(101) surface of α-cristobalite SiO2 with 4.9 Q³ silanols/nm², band of the rock of CH3 bonded to N (mixed with the symmetric N-C stretch of CH3 bonded to N; the 5th highest in wavenumber of 5 such; one mode per cell) at the reacting site after the step O-H* + SiMe2(NMe2)2 → O-SiMe(NMe2)2* + CH4, slab model with a cell area of 1.6 nm² | rev-vdW-DF2 (remark: not checked against measurements; the product may have lower forms) | infrared intensity (per cell, field normal to the surface): 29 km/mol